Calculated properties

SrPtCu (P-6m2) by HSE -> DOS within ~0.2 eV of EF 0.273 states/eV per atom, average vF 9.042 10⁵ m/s
HfAgNiAl (P6_3mc) by r2SCAN+SOC -> DOS within ~0.2 eV of EF 0.551 states/eV per atom